Calculated properties

| Crystal | Space group | Case | Functional | Remark | Energy relative to the Pm order with 35% unlike pairs [meV/atom] |
|---|---|---|---|---|---|
| ordered WS1.25Se0.75 | Pm | 55% unlike-species pairs, Pm ordering | PET-OMat-S (machine-learned potential) | doubtful: it includes the strain energy of another functional's geometry | -7.776 |